1. Ni<sub>2</sub>YB<sub>2</sub> [I4/mmm, tetragonal]: LDA D<sub>calc</sub> 7.00 g/cm3, DOS at the Fermi level 0.85 per eV per atom
2. MnMoBr6 [R3]: r²SCAN+U+rVV10 D<sub>calc</sub> 4.69 g/cm3, signed distance to the hull of all other phases (positive above) 35 meV/atom, DOS at the Fermi level 0.76 per eV per atom
3. AlTlSe<sub>2</sub> [I4/mcm, tetragonal]: r²SCAN+rVV10 D<sub>calc</sub> 6.25 g/cm3, cohesive energy (E<sub>coh</sub>) 3.75 eV per atom
4. InCs<sub>6</sub>As<sub>3</sub> [P2<sub>1</sub>/m, monoclinic]: r²SCAN+rVV10 D<sub>calc</sub> 4.84 g/cm3, cohesive energy (E<sub>coh</sub>) 2.26 eV per atom
5. γ-AlTi: r2SCAN D<sub>calc</sub> 3.86 g/cm3, signed distance to the hull of all other phases (positive above) -22 meV/atom, cohesive energy (E<sub>coh</sub>) 4.58 eV per atom, DOS at the Fermi level 0.76 per eV per atom [measured: AlTi (L1_0, P4/mmm): cohesive energy = 4.51 eV per atom; AlTi (γ, P4/mmm): density = 3.83 g/cm³]
6. LuOCl [P213]: r2SCAN D<sub>calc</sub> 7.33 g/cm3, cohesive energy (E<sub>coh</sub>) 6.08 eV per atom
7. CaK<sub>2</sub>SiO<sub>4</sub> [I-4, tetragonal]: r2SCAN D<sub>calc</sub> 2.65 g/cm3, signed distance to the hull of all other phases (positive above) 43 meV/atom, cohesive energy (E<sub>coh</sub>) 5.15 eV per atom
8. NiCoB [P4/mbm, tetragonal]: r2SCAN D<sub>calc</sub> 8.28 g/cm3, DOS at the Fermi level 0.46 per eV per atom